Compound & Symmetry & Method & Result \\
\hline
Mg2CrTaO6 & P21/m & r²SCAN+U & per-atom electron population of the occupied Cr(3d) states 4.1; DOS-weighted average of E − E$_{VBM}$ over occupied Cr 3d states -2.23 eV; per-atom electron population of the occupied Ta(5d) states 2.4; DOS-weighted average of E − E$_{VBM}$ over occupied Ta 5d states -5.31 eV; per-atom electron population of the occupied O(2p) states 5.1; DOS-weighted average of E − E$_{VBM}$ over occupied O 2p states -3.58 eV \\
Ba4Pd3In & Pmm2 & DFT-r2SCAN & per-atom electron population of the occupied In(5p) states 2.8; occupied In 5p band center relative to the Fermi level -1.39 eV \\
orthorhombic Rh$_{3}$Ni$_{2}$W & #65 & DFT-r2SCAN & per-atom electron population of the occupied W(5d) states 4.8; occupied W 5d band center relative to the Fermi level -3.78 eV; per-atom electron population of the occupied Ni(3d) states 8.7; occupied Ni 3d band center relative to the Fermi level -2.09 eV; per-atom electron population of the occupied Rh(4d) states 8.3; occupied Rh 4d band center relative to the Fermi level -3.24 eV \\
tetragonal AlZnPtNi & #99 & DFT-r2SCAN & per-atom electron population of the occupied Al(3p) states 2.5; occupied Al 3p band center relative to the Fermi level -4.90 eV \\
cubic Mn$_{6}$Mg$_{4}$KO$_{15}$ & #229 & r²SCAN+U & per-atom electron population of the occupied K(3p) states 6.0; occupied K 3p band center relative to the Fermi level -13.50 eV; per-atom electron population of the occupied Mn(3d) states 4.9; occupied Mn 3d band center relative to the Fermi level -4.82 eV; per-atom electron population of the occupied O(2p) states 5.1; occupied O 2p band center relative to the Fermi level -4.18 eV \\
tetragonal barium cerium niobate (Ba$_{2}$CeNbO$_{6}$) & #87 & r²SCAN+U & per-atom electron population of the occupied Ba(5p) states 5.9; DOS-weighted average of E − E$_{VBM}$ over occupied Ba 5p states -13.81 eV; per-atom electron population of the occupied Ce(5d) states 1.2; DOS-weighted average of E − E$_{VBM}$ over occupied Ce 5d states -5.15 eV; per-atom electron population of the occupied Ce(4f) states 1.3; DOS-weighted average of E − E$_{VBM}$ over occupied Ce 4f states -0.48 eV \\
orthorhombic RhTmGe & #62 & DFT-r2SCAN & per-atom electron population of the occupied Ge(4p) states 2.9; occupied Ge 4p band center relative to the Fermi level -3.29 eV \\
monoclinic ZnAtO$_{4}$H & #9 & DFT-r2SCAN & per-atom electron population of the occupied Zn(3d) states 9.9; DOS-weighted average of E − E$_{VBM}$ over occupied Zn 3d states -4.55 eV; per-atom electron population of the occupied At(6p) states 2.0; DOS-weighted average of E − E$_{VBM}$ over occupied At 6p states -4.95 eV; per-atom electron population of the occupied O(2p) states 5.0; DOS-weighted average of E − E$_{VBM}$ over occupied O 2p states -2.60 eV \\